1. B1 P2 Ti6 in P-62m, no. 189, (10-10) face, 22.6 Å thin film: BLYP work function Φ 2.93 eV
2. Cu5 Pt3 in Cmmm, no. 65, Cu_{Pt} (q = 0) (next to 8 Cu and 4 Pt), 32-atom simulation cell: HSE06 density of states within about 0.4 eV of the Fermi energy 0.333 states/eV per atom
3. scheelite-type potassium pertechnetate, (001) face, 12.6 Å thin film: r²SCAN CBM depth below vacuum 4.18 eV
4. La4 Se5 Y1 in I4/mmm, no. 139, (110) face, 11.9 Å thin film: PBEsol work function Φ 2.56 eV
5. anatase-type zirconia, (110) face, 5.7 Å thin film: PBEsol surface energy per unit area 1.45 J m⁻² [experiment: ZrO2 (amorphous): mean surface energy = 0.5 J/m² (surface in air, drop solution calorimetry)]
6. N1 Zn1 Zr2 in R-3m, no. 166, Hf_{Zr}, substituted fraction x = 1/14: PET-MAD-S 1.6 (machine-learned potential) substitution energy -0.04 eV
7. Co1 Ga4 La1 Rh2 in R-3m, no. 166, (11-20) face, 4.2 Å thin film: HSE06 density of states within about 0.2 eV of the Fermi energy 0.416 states/eV per atom
8. TaCo2Ni, (0001) film, about 12 Å thick (on the ordered crystal's own axes): PBEsol work function Φ 5.07 eV